At the HSE06 level, O₆RuSr₂Ti (#87) (under 5 GPa) shows a magnetic moment of 0.2 μB per atom. According to GGA-PBEsol, ordered InP₀.₂As₀.₂Sb₀.₆ (#44) has a shear modulus (Hill average) of 22.79 GPa, a Young's modulus (Hill average) of 59.15 GPa, a Poisson's ratio (Hill average) of 0.298, a Vickers hardness (empirical estimate) of 3.441 GPa, a longitudinal speed of sound in a polycrystal of 3.778 km/s and a transverse speed of sound in a polycrystal of 2.027 km/s. At the HISS level, BrOSr (#12) shows a calculated band gap of 5.8 eV. According to r²SCAN, NiTa₂ (#129) has a formation energy of -0.1 eV per atom.